DFT results

According to r2SCAN meta-GGA, the neutral Ir_Y defect in Y4Ir7Ge6 (space group Im-3m, No. 229) (34-atom supercell) has an average displacement of first-nearest-neighbor atoms away from the defect site of -0.087 Å and a displacement d_max of the most displaced host atom of 0.143 Å.
According to r2SCAN meta-GGA, the neutral V_Au defect (site 2 of 2) in KAuCl4 (potassium tetrachloroaurate) (space group P2_1/c, No. 14) (24-atom supercell) has an average displacement of first-nearest-neighbor atoms away from the defect site of -0.080 Å and a displacement d_max of the most displaced host atom of 1.143 Å.
According to r2SCAN meta-GGA, the neutral Cu_Y defect in MgYCu4 (space group F-43m, No. 216) (24-atom supercell) has an average displacement of first-nearest-neighbor atoms away from the defect site of -0.098 Å and a displacement d_max of the most displaced host atom of 0.286 Å.
According to r2SCAN meta-GGA, the neutral Zn_Rh defect (site 1 of 2) in Rh3Zn (space group I4/mmm, No. 139) (32-atom supercell) has an average displacement of first-nearest-neighbor atoms away from the defect site of 0.008 Å and a displacement d_max of the most displaced host atom of 0.014 Å.
At the HSE06 hybrid DFT level, the neutral V_Hf defect in La2Hf3O9 (space group I23, No. 197) (28-atom supercell) shows an average displacement of first-nearest-neighbor atoms away from the defect site of 0.344 Å and a displacement d_max of the most displaced host atom of 0.472 Å.
At the r2SCAN meta-GGA level, the neutral v_Pt defect in V6PtGa (space group Pm-3, No. 200) (32-atom supercell) shows an average displacement of first-nearest-neighbor atoms away from the defect site of -0.057 Å and a displacement d_max of the most displaced host atom of 0.066 Å.
At the r2SCAN meta-GGA level, the neutral In_Ni defect in Ni4CuIn (space group F-43m, No. 216) (24-atom supercell) (remark: not the ground state; doubtful) shows an average displacement of first-nearest-neighbor atoms away from the defect site of 0.068 Å and a displacement d_max of the most displaced host atom of 0.121 Å.
According to r2SCAN meta-GGA, the neutral Sc_Hf defect in Sc2Hf2N3 (space group P-1, No. 2) (28-atom supercell) has an average displacement of first-nearest-neighbor atoms away from the defect site of 0.011 Å and a displacement d_max of the most displaced host atom of 0.017 Å.
At the r2SCAN meta-GGA level, the neutral In_P defect (next to 1 Ga and 3 In) in In7GaP4As4 (space group Pmm2, No. 25) (32-atom supercell) shows an average displacement of first-nearest-neighbor atoms away from the defect site of 0.160 Å and a displacement d_max of the most displaced host atom of 0.252 Å.
At the r2SCAN meta-GGA level, the neutral V_Bi defect in BaCuBiAs (space group P4/nmm, No. 129) (32-atom supercell) shows an average displacement of first-nearest-neighbor atoms away from the defect site of -0.144 Å and a displacement d_max of the most displaced host atom of 0.144 Å.
At the r2SCAN meta-GGA level, a neutral In vacancy (site 2 of 8) in In2PAs (space group Cm) (32-atom cell) shows an average displacement of first-nearest-neighbor atoms away from the defect site of -0.197 Å and a displacement d_max of the most displaced host atom of 0.375 Å.
At the r2SCAN meta-GGA level, a neutral Ag vacancy (site 2 of 2) in MgAg6Bi (space group P-6m2) (24-atom cell) shows an average displacement of first-nearest-neighbor atoms away from the defect site of -0.022 Å and a displacement d_max of the most displaced host atom of 0.254 Å.
According to GGA-PBEsol, the neutral V_As defect in CoNiAs (space group Pnma, No. 62) (24-atom supercell) has an average displacement of first-nearest-neighbor atoms away from the defect site of -0.102 Å and a displacement d_max of the most displaced host atom of 0.498 Å.
According to r2SCAN meta-GGA, the neutral V_Al defect (next to 4 P) in In5Al2N2P5 (space group Imm2, No. 44) (28-atom supercell) has an average displacement of first-nearest-neighbor atoms away from the defect site of -0.433 Å and a displacement d_max of the most displaced host atom of 1.617 Å.
At the r2SCAN meta-GGA level, a neutral N vacancy (site 1 of 3) in In2GaN3 (space group P-4m2) (48-atom cell) shows an average displacement of first-nearest-neighbor atoms away from the defect site of -0.012 Å and a displacement d_max of the most displaced host atom of 0.141 Å.
According to r2SCAN meta-GGA, the neutral Ag_Pt defect (4-fold site) in Sr2Pt3AgSn4 (space group P-4m2, No. 115) (30-atom supercell) has an average displacement of first-nearest-neighbor atoms away from the defect site of 0.119 Å and a displacement d_max of the most displaced host atom of 0.121 Å.
According to r2SCAN meta-GGA, the neutral Ga_Au defect (site 1 of 3) in Sr2Au4Ga3Al (space group P-4m2, No. 115) (30-atom supercell) has an average displacement of first-nearest-neighbor atoms away from the defect site of -0.003 Å and a displacement d_max of the most displaced host atom of 0.101 Å.
According to r2SCAN meta-GGA, the neutral Sb_Al defect in Ga2Al2P3Sb (space group C2, No. 5) (32-atom supercell) has an average displacement of first-nearest-neighbor atoms away from the defect site of 0.208 Å and a displacement d_max of the most displaced host atom of 0.480 Å.
According to r2SCAN meta-GGA, a neutral Y-on-Mg antisite (site 2 of 2) in Mg6YTi (space group P4/mmm) (32-atom cell) has an average displacement of first-nearest-neighbor atoms away from the defect site of 0.059 Å and a displacement d_max of the most displaced host atom of 0.129 Å.
At the r2SCAN meta-GGA level, the neutral V_Mg defect (site 1 of 2) in Mg2CdZn3O6 (space group Pm, No. 6) (24-atom supercell) shows an average displacement of first-nearest-neighbor atoms away from the defect site of 0.273 Å and a displacement d_max of the most displaced host atom of 0.291 Å.
At the r2SCAN meta-GGA level, the neutral V_Bi defect (site 3 of 3) in LaBi3Fe4O12 (space group Pm, No. 6) (40-atom supercell) shows an average displacement of first-nearest-neighbor atoms away from the defect site of 0.212 Å and a displacement d_max of the most displaced host atom of 0.332 Å.
At the HSE06 hybrid DFT level, the neutral Li_Cl defect in Cs2LiRhCl6 (space group P-3m1, No. 164) (30-atom supercell) shows an average displacement of first-nearest-neighbor atoms away from the defect site of -0.154 Å and a displacement d_max of the most displaced host atom of 0.721 Å.
According to r2SCAN meta-GGA, a neutral Pb vacancy (site 5 of 7) in Pb7SSe5Te (space group Cm) (42-atom cell) has an average displacement of first-nearest-neighbor atoms away from the defect site of 0.087 Å and a displacement d_max of the most displaced host atom of 0.134 Å.
At the r2SCAN meta-GGA level, the neutral Zn_Ru defect (next to 6 Ru, 6 Si and 2 Zn) in Ru6ZnSi5 (space group C2/m, No. 12) (24-atom supercell) (remark: doubtful: the result may have an error that comes from the set-up or the analysis) shows an average displacement of first-nearest-neighbor atoms away from the defect site of 0.017 Å.